According to HSE06 hybrid DFT, the (010) surface of Tl2Cu2ZrS4 (C2/m) (7.4 Å film) has a VBM depth below vacuum of 5.59 eV.
According to GAM, a neutral Si vacancy (next to 4 Ge) in SnGeSi (I-4m2) (30-atom cell, from the pure elements) (remark: doubtful: it includes the strain energy of another functional's geometry) has a defect formation energy of 1.84 eV.